First-principles data

We ran harmonic transition-state theory on RPBE//rev-vdW-DF2 on the reaction SiClN(CH3)2* → SiN(CH3)2* + Cl* on Si-terminated ZrSi2(021) (axes c < a < b) (remark: the barrier may be too low, as DFT didn't follow the whole path) and found that its log10 of the forward rate coefficient in s⁻¹ at 200 °C is 13.0, its log10 of the forward rate coefficient in s⁻¹ at 300 °C is 13.1, its log10 of the forward rate coefficient in s⁻¹ at 400 °C is 13.1 and its common logarithm of the rate constant of the back reaction in s⁻¹ per site, at 300 °C and unit coverages is 2.6.